Computed values

| formula | theory | remark | reaction energy for separately adsorbed reactants and products [eV] |
|---|---|---|---|
| *RuHCl(CO)3 + *H → *RuCl(CO)3 + *H2 on Ru(0001) | rev-vdW-DF2 | this method puts whole depositions too far uphill; a ligand is bound by another atom than usual | 0.13 |
| reaction Mo(PhMe)2* + O* → Mo(PhMe)* + cyclo[C(CH3)(O)CHCHCHCHCH]* on Mo(110) | rev-vdW-DF2 | this method puts whole depositions too far uphill | -1.54 |